Calculated properties

A (110)-oriented surface of Hf1 O4 Si1 (I41/amd) (9.3 Å film) was studied in PBEsol, where its surface energy equals 1.39 J/m2.
Within CHGNet 0.3.0 (machine-learned potential), a (11-20)-oriented surface of ordered CaZnS1.5Se0.5 (P3m1) (4.2 Å film) is found to have a surface energy of 0.16 J/m2.
A (100)-oriented surface of marcasite-type RuAs2 (11.0 Å film) was studied in PET-OMat-S (machine-learned potential), where its surface energy equals 1.80 J/m2.
A (100)-oriented surface of Al1 As1 Pd1 Ti1 (Pmn21) (9.0 Å film) was studied in LDA (remark: doubtful: it includes the strain energy of another functional's geometry), where its surface energy equals 1.53 J/m2.